DFT results

With DFT (r2SCAN), we obtain for a periodically ordered alloy containing 1 Zn_Ge per 16 Ge lattice sites in Ge (Fd$\bar{3}$m) (charge-neutral Ge$_{15}$Zn cell with F$\bar{4}$3m symmetry, sheared on the (111) plane in the [11$\bar{2}$] direction, remaining stresses relaxed to zero) (remark: on a coarse k-mesh that may miss the band edges) an E$_{g}$ at the highest stress reached in r2SCAN (highest filled to lowest empty state, 0 if the impurity supplies carriers) of 0.00 eV.